First-principles data

Task: estimate the HSE06 result for a Zr atom (bonded to 1 H at 2.03 Å and 6 O at 2.07 to 2.50 Å; bonded to the added H; 1.4 Å into the orthorhombic Hf0.5Zr0.5O2 from the interface) at an O vacancy with added 2 H (charge +2; 0.7 Å into the amorphous SiO2 from the interface) in a stack of interface model of orthorhombic Hf0.5Zr0.5O2(100) on a-SiO2 (remark: one small model of the interface; the alloy is an ordered stand-in; includes a wider rearrangement of the stack).
Answer: q_IAO(Zr) in the ground state 1.60 e

Q: What does HSE06 give for a Zr atom (bonded to 6 O at 2.04 to 2.32 Å; 2.3 Å from the defect's centre; 3.0 Å into the amorphous Hf0.5Zr0.5O2 from the SiO2/Hf0.5Zr0.5O2 interface nearest the channel's lower face) at an O vacancy (charge 0; 2.8 Å into the amorphous Hf0.5Zr0.5O2 from the SiO2/Hf0.5Zr0.5O2 interface nearest the channel's lower face) in a stack of Hf0.5Zr0.5O2/SiO2 gate stack on Si(001) (remark: one small model of the interface)?
A: The q_IAO(Zr) in the ground state is 1.44 e.

Task: estimate the HSE06 result for a Zr atom (bonded to 6 O at 2.03 to 2.31 Å; 2.5 Å from the defect's centre; 4.1 Å into the amorphous ZrO2 from the interface) at an O vacancy (charge +1; spin moment 1 μB; 5.6 Å into the amorphous ZrO2 from the interface) in a stack of ZrO2 on Al2O3 (both amorphous) (remark: one small model of the interface; includes a wider rearrangement of the stack).
Answer: q_IAO(Zr) in the ground state 1.32 e